At the PET-OMat-S+D3(BJ) (machine-learned potential) level, Li7VO6 (R3) shows a volume of 8.4 Å³/atom.

At the PBEsol+DMFT level, rhombohedral Fe5NiRe (R3m) shows a largest lasting moment of a d shell in the paramagnet of 1.698 μB, a largest instantaneous moment of a d shell of 2.357 μB and a mass enhancement of the quasiparticles of 2.838.

According to r²SCAN, Cs2Mg2KTlTe4 (Cm) (+1.5% shear strain between [100] and [010]) (remark: doubtful) has a hole mass (harmonic mean over directions) of 0.753 m_e.

At the GGA-PBEsol level, tetragonal CuNi4Pt3 (I4/mmm) shows a density of states within about 0.2 eV of the Fermi level of 1.555 states/eV per atom, a spin polarisation near the Fermi level of -49.93 %, a largest spin moment on one atom of 0.610 μB, a magnetocrystalline anisotropy (positive for an easy axis) of 0.525 meV/atom, a magnetocrystalline anisotropy per volume (positive for an easy axis) of 6.788 MJ/m³ and an orbital moment of the most magnetic element of 0.026 μB.

According to MACE-MPA-0+D3(BJ) (machine-learned potential), monoclinic F6MgV (C2/m) (+2% biaxial strain in the (100) plane) has an energy relative to the unstrained cell of 3.241 meV/atom and a mean in-plane stress, positive in tension of 1.758 GPa.

According to r²SCAN, monoclinic Au2S3SeSiZn (Cm) has an onset of strong absorption (10 per μm) of 2.689 eV, a reflectance at 589 nm of 26.93 %, a refractive index at 589 nm of 3.128, an extinction coefficient at 589 nm of 0.290, a refractive index at 193 nm of 2.083 and an extinction coefficient at 193 nm of 1.753.

At the MACE-MPA-0 (machine-learned potential) level, hexagonal AgAl2AuO4 (P-6m2) shows a volume of 11.5 Å³/atom.

According to r²SCAN, SrPd3Ge (Imma) has a volume of 20.8 Å³/atom.